compound & symmetry & theory & result \\
\hline
Hf$_4$SiC$_2$Sb & P$\bar{6}$m2, #187 & DFT-r2SCAN & imaginary part of the interband dielectric function at 3 eV 12; imaginary part of the interband dielectric function at 5 eV 9.0 \\
titanium niobium phosphide Ti$_2$NbP & Cmcm, #63 & DFT-r2SCAN & unscreened free-electron (Drude) plasma energy 2.81 eV; minimum unscreened plasma energy over polarizations 2.52 eV; lowest bulk plasmon energy 19.96 eV; opaque-surface solar absorptance α$_{sol}$ 42 %; visible transmittance T$_{vis}$ at a film thickness of 10 nm 21 %; width of the hyperbolic frequency range 0.00 eV \\
MoPt$_5$ intermetallic & Cmmm, #65 & DFT-r2SCAN & site-projected magnetic moment of Mo 0.50 Bohr magnetons \\
ZrPd$_2$Pt$_5$ intermetallic & I4/mmm, #139 & DFT-r2SCAN & electric field gradient V$_{zz}$ at Zr -1.66 ×10²¹ V/m²; Zr quadrupolar asymmetry parameter η$_Q$ 0.00; magnitude of e²qQ/h at the Zr site 7.08 MHz; highest nuclear quadrupole resonance frequency of zirconium 2.12 MHz; electric field gradient V$_{zz}$ at Pd 1.19 ×10²¹ V/m²; Pd quadrupolar asymmetry parameter η$_Q$ 0.00 \\